Calculated properties

Within DD-r2SCAN, the Ca–Cd complex (Ca(Ga)–Cd(Ga)) in hexagonal gallium mononitride (total magnetic moment 1 μB for q = +1 and 0 μB for q = 0) (remark: the spin is unsure; may be a broken-symmetry spin state; such values missed their lab check) is found to have an effective phonon energy ħΩ in charge state +1, along the +1/0 configuration coordinate of 30 meV, an E_rel (q = 0, from the q = +1 geometry) of 0.42 eV, a Huang–Rhys factor in charge state 0, starting from the geometry of charge state +1 of 9.2, an effective phonon energy ħΩ in charge state 0, along the +1/0 configuration coordinate of 36 meV and a photoluminescence linewidth at 0 K for recombination of a conduction-band electron with the defect in charge state +1 of 0.37 eV.